Task: estimate the DFT-r2SCAN result for Ti substituting for Y in LaYRu2Si2 [P4mm] (1 in 4).
Answer: density of states within about 0.4 eV of the Fermi level 0.576 states/eV per atom

Task: estimate the r2SCAN+SOC result for the InNTi2(11-20) surface [R-3m] (9.2 Å film).
Answer: calculated band gap 0.00 eV
Measurements on bulk InNTi2 (Cr2AlC type, P63/mmc) find a band gap of 0 eV (a metal, no gap).

Q: What does DFT-PBEsol give for Ta substituting for Sn in stannite Cu2CdSnSe4 [I-42m] (1 in 4)?
A: The calculated gap between filled and empty levels is 0.000 eV.

Task: estimate the DFT-HSE06 result for AlBa2O6Ru [Fm-3m] (remark: not the ground state).
Answer: formation energy -2.33 eV/atom

Q: What does MS1 give for FH3N4Zn8 [C222] (remark: doubtful: the cell and its end members may not have kept one structure)?
A: The energy of mixing from Zn2NF and Zn2NH in the I41/amd structure is -11.70 meV/atom.

Q: What does DFT-HSE06 give for N8Si5Sn [Pm]?
A: The mean electron effective mass is 0.51 m_e.

Task: estimate the DFT (LDA) result for Np2OS [P4/mmm] (remark: doubtful: it includes the strain energy of another functional's geometry).
Answer: energy of mixing from NpS and NpO in the Fm-3m structure 230.1 meV/atom

Task: estimate the DD-RSH-CAM+SOC result for HfO8Pb5 [P1] (middle pair) (remark: doubtful: the cells may differ in a second way, such as a distortion that only some of them made, so their differences needn't come from the stated change).
Answer: calculated widest gap near the Fermi level 3.095 eV and calculated gap between filled and empty levels 3.095 eV

Task: estimate the DFT-PBEsol result for the neutral Ga self-interstitial (Ga_i) in Co2GaGe2 [P-3m1] (30-atom cell, from the pure elements).
Answer: formation energy 2.27 eV

Task: estimate the DFT-r2SCAN result for the CoIrRu2(11-20) surface [P-6m2] (6.7 Å film).
Answer: work function 4.49 eV

Task: estimate the DFT-HSE06 result for WMoAl2 [P4mm].
Answer: density of states within about 0.4 eV of the Fermi level 0.366 states/eV per atom

Task: estimate the r2SCAN+SOC result for a neutral Hf vacancy defect (VHf) (10-fold site) in Hf3P [Cmcm] (24-atom cell, Hf-rich) (remark: doubtful: it includes the strain energy of another functional's geometry).
Answer: formation energy 3.03 eV

Q: What does DFT-PBEsol give for AgLaO8S2 [P-3m1]?
A: The volume is 14.7 Å³/atom.

Q: What does PET-OMat-S (machine-learned potential) give for Bi2Ca3NSc [Immm]?
A: The volume is 25.5 Å³/atom.

Task: estimate the DFT-r2SCAN result for Zn replacing In (ZnIn) in Al2GaInO6 [R3m] (1 in 4).
Answer: substitution energy 2.30 eV

Task: estimate the TM result for SrLaAg2Ge2 [P-3m1].
Answer: density of states within about 0.4 eV of the Fermi level 0.634 states/eV per atom